At the GGA-PBEsol level, Pb substituting for Ga in CuGaSn2O6 (space group R3) (1 in 4) shows a substitution energy E$_{sub}$ of 2.5 eV.